DFT results

## tetragonal Ti₆CN₂ (P4₂/mnm), (001)-oriented surface, thickness t = 4.6 Å
r2SCAN results
E_surf: 2.83 J m⁻²

## Sr3Rh4Zn2 (C2/m), (001) surface, 8.3 Å film
PET-OMAD-S (machine-learned potential) results
E_surf: 0.97 J m⁻²

## tetragonal Ga₂InTe₄ (I-42m), (101)-oriented surface, thickness t = 16.3 Å
rev-vdW-DF2 results
remark: doubtful: it includes the strain energy of another functional's geometry
E_surf: 0.33 J m⁻²

## RbAgO2 (C2/c), (100) surface, 6.5 Å film
MACE-MPA-0+D3(BJ) (machine-learned potential) results
E_surf: 0.34 J m⁻²

## monoclinic AuLaO₃ (P2₁/m), (100)-oriented surface, thickness t = 11.4 Å
r2SCAN+rVV10 results
E_surf: 0.85 J m⁻²

## rhombohedral Al₄NiRh₂Ir (R-3m), (10-10)-oriented surface, thickness t = 6.0 Å
r2SCAN+rVV10 results
remark: doubtful: it includes the strain energy of another functional's geometry
E_surf: 2.42 J m⁻²

## rhombohedral FrICl₂ (R-3m), (11-20)-oriented surface, thickness t = 9.5 Å
PBEsol results
E_surf: 0.08 J m⁻²

## tetragonal CuFe₂Hf₃ (P4/mmm), (110)-oriented surface, thickness t = 8.7 Å
r2SCAN results
E_surf: 2.14 J m⁻²

## orthorhombic AgAu₅Sc₆ (Cmmm), (010)-oriented surface, thickness t = 14.3 Å
r2SCAN results
E_surf: 1.21 J m⁻²

## monoclinic scandium sesquiselenide (Sc₂Se₃) (P2₁/m), (010)-oriented surface, thickness t = 13.3 Å
PET-OMAD-S (machine-learned potential) results
E_surf: 0.75 J m⁻²

## tetragonal AgNiPt₄ (P4/mmm), (110)-oriented surface, thickness t = 5.8 Å
PBEsol+SOC results
remark: doubtful
E_surf: 2.14 J m⁻²

## monoclinic ZnY₆Se₅ (C2/m), (010)-oriented surface, thickness t = 18.2 Å
vdW-DF2 results
remark: doubtful: it includes the strain energy of another functional's geometry
E_surf: 0.76 J m⁻²

## tetragonal ZrY₂As₃ (I4/mmm), (110)-oriented surface, thickness t = 11.2 Å
HISS results
remark: doubtful: it includes the strain energy of another functional's geometry
E_surf: 0.66 J m⁻²

## trigonal Zn₂CdS₃ (P31m), (10-10)-oriented surface, thickness t = 17.5 Å
HSE06 results
E_surf: 0.37 J m⁻²

## monoclinic Al₆Ni₂Co₃Rh (C2/m), (001)-oriented surface, thickness t = 6.1 Å
CHGNet 0.3.0 (machine-learned potential) results
E_surf: 1.20 J m⁻²

## monoclinic In₄Cu₂Au (C2/m), (100)-oriented surface, thickness t = 7.1 Å
r2SCAN+SOC results
E_surf: 0.90 J m⁻²